Crystal & System & Theory & Remark & ΔE_IS vs. DB⁰ + H₂S(g) [eV] \\
\hline
three-coordinated Si bonded to one Ge, one O and one Si near the interface of HfO₂/SiO₂ on Si₀.₇₅Ge₀.₂₅(001) biaxially strained to Si & 0.6 Å into the Si0.75Ge0.25 from interface 1, the upper (001) face of Si0.75Ge0.25 against SiO2, total charge 0, reaction: Si• + H2S → Si-SH + H & HISS & one path at one site in one model; the released atom ends up bonded, not free; an end point may not be fully relaxed; not checked against measurements & 0.88 \\